DFT results

1. KClO3 (Pnma), (011) surface, ending in O over K: r2SCAN outer atoms move out from slab middle (O) -0.04 Å
2. O2Ti(B) (No. 12), (010) surface plane, outermost layer TiO2, subsurface TiO2: r2SCAN outer atoms move out from slab middle (Ti) -0.09 Å
3. orthorhombic Co6GaMn5 (No. 65), (100) surface plane, outermost layer Co6GaMn5, subsurface Co6GaMn5: r2SCAN outer atoms move out from slab middle (Mn) -0.04 Å, outer atoms move out from slab middle (Co) 0.07 Å, outer atoms move out from slab middle (Ga) -0.03 Å
4. rhombohedral ordered Mg0.2Cd0.8S (No. 160), (11-20) surface plane, outermost layer MgCd4S5, subsurface MgCd4S5: r²SCAN+rVV10 outer atoms move out from slab middle (Cd) -0.42 Å, outer atoms move out from slab middle (Mg) -0.45 Å
5. orthorhombic IrNiPtTi (No. 47), (111) surface plane, outermost layer IrNiPtTi, subsurface IrNiPtTi: r2SCAN outer atoms move out from slab middle (Ti) -0.06 Å, outer atoms move out from slab middle (Ni) -0.06 Å, outer atoms move out from slab middle (Ir) -0.06 Å, outer atoms move out from slab middle (Pt) -0.01 Å
6. ilmenite-type O3SnZn (No. 148), (10-17) surface plane, outermost layer O, subsurface ZnO and SnO: r2SCAN outer atoms move out from slab middle (O) -0.09 Å
7. Hf8C4N (R-3m), (0001) surface, ending in half a plane of N over 4 Hf: r2SCAN outer atoms move out from slab middle (N) -0.32 Å
8. orthorhombic Si6Sr (No. 63), (110) surface plane, outermost layer 2 Si, subsurface 2 Si and Sr: r2SCAN outer atoms move out from slab middle (Si) -0.49 Å
9. cubic Ba2O6ReYb (No. 225), (111) surface plane, outermost layer half a plane of Yb, subsurface BaO3: r2SCAN outer atoms move out from slab middle (Yb) -0.13 Å
10. tetragonal Ge4In6Y11 (No. 139), (110) surface plane, outermost layer half a plane of Ge, subsurface 2 In: r2SCAN outer atoms move out from slab middle (Ge) -0.40 Å
11. CsCl-type CdSm, (110) surface plane, outermost layer CdSm, subsurface CdSm: r2SCAN outer atoms move out from slab middle (Cd) -0.12 Å, outer atoms move out from slab middle (Sm) 0.01 Å
12. orthorhombic CoGe2La (No. 63), (001) surface plane, outermost layer CoGe2La, subsurface CoGe2La: r2SCAN outer atoms move out from slab middle (Co) -0.01 Å, outer atoms move out from slab middle (La) -0.04 Å
13. BaH2TeO2F4 (Pmn21), (110) surface, ending in half a plane of H2F2 over F: r2SCAN outer atoms move out from slab middle (H) 0.24 Å, outer atoms move out from slab middle (F) 0.45 Å
14. monoclinic ordered SrTe0.75S0.25 (No. 13), (010) surface plane, outermost layer Sr2TeS, subsurface 2 Sr: r²SCAN+rVV10 outer atoms move out from slab middle (Te) 0.27 Å, outer atoms move out from slab middle (S) -0.31 Å, outer atoms move out from slab middle (Sr) -0.20 Å
15. orthorhombic C3H10N2TeZn (No. 57), (100) surface plane, outermost layer H, subsurface CH2: r²SCAN+rVV10 outer atoms move out from slab middle (H) 0.03 Å
16. KZnAs (P63/mmc), (0001) surface, ending in half a plane of K over ZnAs: r²SCAN+rVV10 (remark: The ionisation energy lies outside the usual range, so it may be wrong) outer atoms move out from slab middle (K) -0.31 Å
17. β-La2WO6 (P212121), (100) surface, ending in half a plane of La4O2 over 4 O: r2SCAN outer atoms move out from slab middle (O) 0.10 Å
18. Al2O3 (Pna21), (110) surface, ending in AlO (out of Al5O8) over Al4O7 (out of Al5O8) and Al6O8: r2SCAN outer atoms move out from slab middle (Al) -0.20 Å, outer atoms move out from slab middle (O) 0.07 Å
19. triclinic CuO4W (No. 2), (101) surface plane, outermost layer O, subsurface O: r2SCAN outer atoms move out from slab middle (O) 0.01 Å
20. orthorhombic Ca3Ni2O7 (No. 36), (110) surface plane, outermost layer O (out of CaO), subsurface Ca (out of CaO) and O: r2SCAN outer atoms move out from slab middle (O) -0.12 Å
21. orthorhombic CoGaHo (No. 62), (001) surface plane, outermost layer Ho, subsurface Ga: r2SCAN outer atoms move out from slab middle (Ho) -0.32 Å
22. tetragonal InMg2Zn (No. 123), (102) surface plane, outermost layer Mg, subsurface ZnIn: r2SCAN outer atoms move out from slab middle (Mg) 0.01 Å
23. Sb2AsS2 (C2/m), (20-1) surface, ending in Sb over SbAsS: r²SCAN+rVV10 outer atoms move out from slab middle (Sb) -0.06 Å
24. tetragonal BaSi2Zn2 (No. 139), (001) surface plane, outermost layer half a plane of Ba, subsurface Si: r2SCAN outer atoms move out from slab middle (Ba) -0.03 Å